reduced-density amorphous InGaZnO4 (ρ = 4.75 g cm⁻³), O atom (bonded to 1 In, 1 Ga and 1 Zn; 3.28 Å from the defect) at interstitial H (charge -1; as H on metal; nearest metals Ga at 1.6 Å, Zn at 2.4 Å, Ga at 3.3 Å, Zn at 3.4 Å and Zn at 3.5 Å) by HSE06 on r2SCAN geometries (remark: such values missed their lab check; a learned potential made the glass; usually not the lowest form at this charge) -> ¹⁷O NMR quadrupolar coupling parameter C_Q 4.27 MHz